Q: What does PET-MAD-S 1.6 (machine-learned potential) give for NbSi5C6 (P3m1)?
A: The lowest optical phonon frequency at Γ (imaginary shown as negative) is 94.45 cm⁻¹.

Q: What does PET-MAD-S 1.6+D3(BJ) (machine-learned potential) give for Ga3Al4Sb7 (R3m)?
A: The lowest optical phonon frequency at Γ (imaginary shown as negative) is 25.34 cm⁻¹, the directionally averaged lattice thermal conductivity κL at 300 K is 31.49 W/(m K), the in-plane (⊥ c) lattice thermal conductivity at 300 K is 33.03 W/(m K), the lattice thermal conductivity parallel to c (300 K) is 28.40 W/(m K) and the average lattice thermal conductivity of the isotopically pure crystal at 300 K is 32.04 W/(m K).

Q: What does r2SCAN give for Na3AgCl3Br (Pm-3m)?
A: The lowest optical phonon frequency at Γ (imaginary shown as negative) is 44.27 cm⁻¹, the average ε∞ is 2.992, the isotropically averaged refractive index n(λ → ∞) is 1.730 and the refractive index difference ne − no is 0.000.

Q: What does PBEsol give for SrNiZnAl2 (I4mm) (constrained to the SrPtZnAl2 lattice)?
A: The lowest optical phonon frequency at Γ (imaginary shown as negative) is 109.2 cm⁻¹.